First-principles data

SrBeAsH (#129), neutral hydrogen self-interstitial, 32-atom cell, from the pure elements by PET-OMat-S (machine-learned potential) => energy of formation 1.23 eV
SrPb2O2Cl2 (#12), neutral lead vacancy, 28-atom cell, from the pure elements by rVV10 => energy of formation 4.57 eV
YCd2BiO6 (#146), neutral bismuth vacancy, 40-atom cell, from the pure elements by BLYP (remark: doubtful: it includes the strain energy of another functional's geometry) => energy of formation 10.05 eV
ordered Zr0.5Ti0.5Si0.5Ge0.5 (#6), neutral zirconium antisite on the titanium site (7-fold site), 32-atom cell, from the pure elements by BEEF-vdW (remark: doubtful: it includes the strain energy of another functional's geometry) => energy of formation -0.35 eV
NbPtCu4 (F-43m), neutral Pt vacancy, 24-atom cell, from the pure elements by AM05 (remark: doubtful: it includes the strain energy of another functional's geometry) => energy of formation 4.26 eV
La6BiSb3Te2 (P-1), neutral Te vacancy, 36-atom cell, from the pure elements by GGA-PBEsol => energy of formation 4.22 eV
Hf2NbAl (#123), neutral aluminum vacancy, 32-atom cell, from the pure elements by PET-MAD-S 1.6 (machine-learned potential) => energy of formation 3.29 eV
Sn2Pt3S3Se7 (#156), neutral platinum self-interstitial, 45-atom cell, from the pure elements by PET-MAD-S 1.6 (machine-learned potential) (remark: doubtful: it includes the strain energy of another functional's geometry) => energy of formation 1.19 eV
Ca2MnWN4 (#31), neutral nitrogen vacancy (site 2 of 3), 32-atom cell, from the pure elements by r2SCAN+rVV10 (remark: doubtful: it includes the strain energy of another functional's geometry) => energy of formation 3.35 eV
LuH2O2Cl (#11), neutral lutetium vacancy, 24-atom cell, from the pure elements by HSE => energy of formation 14.52 eV
HgZnSSe (R3m), neutral Zn vacancy, 28-atom cell, from the pure elements by r²SCAN => energy of formation 2.83 eV
Cs4AuBr3 (#65), neutral bromine vacancy (site 2 of 2), 32-atom cell, from the pure elements by r2SCAN+D3(BJ)-ATM => energy of formation 4.50 eV
Y4Ga2O (#139), neutral oxygen vacancy, 35-atom cell, from the pure elements by GGA-PBEsol => energy of formation 6.22 eV
PtNi3Al4 (#139), neutral nickel antisite on the platinum site, 32-atom cell, from the pure elements by MACE-MPA-0 (machine-learned potential) => energy of formation 0.78 eV
BaTiO3 (#6), neutral barium vacancy, 30-atom cell, from the pure elements by WC (remark: doubtful: it includes the strain energy of another functional's geometry) => energy of formation 9.65 eV
In6AlAs6Sb (#160), neutral arsenic vacancy (site 2 of 6), 42-atom cell, from the pure elements by r2SCAN+rVV10 (remark: doubtful: it includes the strain energy of another functional's geometry) => energy of formation 2.87 eV
PtPd3Ni4Si8 (#6), neutral palladium vacancy (site 1 of 3), 32-atom cell, from the pure elements by r2SCAN+SOC (remark: doubtful: it includes the strain energy of another functional's geometry) => energy of formation 2.42 eV
V2NiCu (P4/mmm), neutral V-on-Ni antisite, 36-atom cell, from the pure elements by HSE (remark: doubtful: it includes the strain energy of another functional's geometry) => energy of formation 1.06 eV
Ta6GaSb (#200), neutral gallium vacancy, 32-atom cell, from the pure elements by HSE (remark: doubtful: it includes the strain energy of another functional's geometry) => energy of formation 4.99 eV
Pd9CuIn2 (#123), neutral palladium vacancy (site 1 of 4), 24-atom cell, from the pure elements by r²SCAN => energy of formation 1.11 eV
CaAuAgIn (#216), neutral indium vacancy, 32-atom cell, from the pure elements by r2SCAN+SOC (remark: doubtful: it includes the strain energy of another functional's geometry) => energy of formation 1.59 eV
Ti6NiAl2 (P-62m), neutral Ti vacancy (14-fold site), 27-atom cell, from the pure elements by PET-OMat-S (machine-learned potential) => energy of formation 2.42 eV
KLi2F3 (I4/mmm), neutral Li vacancy, 54-atom cell, from the pure elements by SevenNet-l3i5 (machine-learned potential) => energy of formation 4.24 eV
Ba2ZnSi3 (Fmmm), neutral Si vacancy (site 2 of 2), 24-atom cell, from the pure elements by HSE (remark: doubtful: it includes the strain energy of another functional's geometry) => energy of formation 1.96 eV
Ge8SSe6Te (P1), neutral Ge vacancy (site 4 of 8), 32-atom cell, from the pure elements by PET-MAD-S 1.6 (machine-learned potential) => energy of formation -0.18 eV
NbMo4Pt2Cu (P-4m2), neutral Mo-on-Nb antisite, 32-atom cell, from the pure elements by r²SCAN => energy of formation 0.81 eV
La2AuGa7 (#115), neutral carbon in an interstitial position, 30-atom cell, from the pure elements by vdW-DF-C09 (remark: doubtful: it includes the strain energy of another functional's geometry) => energy of formation 2.48 eV
HfTa2MoC4 (#119), neutral molybdenum vacancy, 32-atom cell, from the pure elements by GGA-PBEsol => energy of formation 3.41 eV
ScBiSe (#129), neutral hydrogen in an interstitial position, 24-atom cell, from the pure elements by MACE-MPA-0 (machine-learned potential) => energy of formation 0.18 eV
CaBe2Ge2-type YIr2Si2, neutral iridium antisite on the yttrium site, 30-atom cell, from the pure elements by GGA-PBEsol => energy of formation 4.73 eV
Sr2MgPoO6 (#12), neutral polonium antisite on the strontium site, 30-atom cell, from the pure elements by WC (remark: doubtful: it includes the strain energy of another functional's geometry) => energy of formation 4.48 eV
CaYNi2As2 (#194), neutral yttrium antisite on the calcium site, 36-atom cell, from the pure elements by r²SCAN => energy of formation -0.68 eV